MgTiNi4 (space group F-43m) | MS2 | density of states within about 0.4 eV of the Fermi energy 0.792 states/eV per atom
InAlAsSb (space group R3m) | DFT-HSE06 | computed max. energy gap near EF 0.728 eV | computed energy of the lowest unoccupied state relative to the highest occupied state 0.728 eV
Ni6Sn4InBi (space group Amm2) | DFT-r2SCAN | atomic volume 17.4 Å³/atom
Cs2PtIClBr2 (space group Pm) | r²SCAN0 | atomic volume 42.5 Å³/atom